* C5H9N2O8Sm in C2221: r2SCAN+rVV10 electron density of states mass 8.6 m_e, effective density of conduction states at 300 K 6.4e+20 per cm³, distance to the next conduction band 0.02 eV, hole mass 8.4 m_e, hole density of states mass 7.8 m_e, effective density of valence states at 300 K 5.5e+20 per cm³
* BaMg2P2 in I4/mmm: r2SCAN electron density of states mass 0.34 m_e, effective density of conduction states at 300 K 4.9e+18 per cm³, distance to the next conduction band 0.10 eV, hole mass 0.60 m_e, hole density of states mass 1.6 m_e, effective density of valence states at 300 K 5.2e+19 per cm³
* Ba4MgTa10O30 in Imm2: r2SCAN electron density of states mass 1.7 m_e, effective density of conduction states at 300 K 5.8e+19 per cm³, distance to the next conduction band 0.28 eV, hole mass 2.6 m_e, hole density of states mass 4.0 m_e, effective density of valence states at 300 K 2e+20 per cm³
* Eu2Mo4O15 in P-1: r2SCAN electron density of states mass 16 m_e, effective density of conduction states at 300 K 1.6e+21 per cm³, distance to the next conduction band of its spin 0.00 eV, distance to the conduction bottom of the other spin 2.35 eV, hole mass 45 m_e, hole density of states mass 10 m_e